Simulation summary

r2SCAN+U run on VNbCa2O6 (P-1) finished: elastic stiffness constant C24 = 15.0 GPa, elastic stiffness constant C25 = -9.0 GPa, elastic stiffness constant C26 = 1.6 GPa, elastic stiffness constant C34 = 8.4 GPa, elastic stiffness constant C35 = -4.8 GPa, elastic stiffness constant C36 = -16.4 GPa
r2SCAN+rVV10 run on C6H12MnN8O4 (P-1) finished: elastic stiffness constant C45 = -0.3 GPa, elastic stiffness constant C46 = 2.1 GPa, elastic stiffness constant C56 = -0.9 GPa
r2SCAN+U run on CuMn3P4O16 (Pm) finished: elastic stiffness constant C11 = 134 GPa, elastic stiffness constant C12 = 11.6 GPa, elastic stiffness constant C13 = 41.3 GPa, elastic stiffness constant C22 = 175 GPa, elastic stiffness constant C23 = -0.2 GPa, elastic stiffness constant C33 = 163 GPa
DFT (r2SCAN) run on Sn3NiY2 (Cm) finished: elastic stiffness constant C46 = -21.4 GPa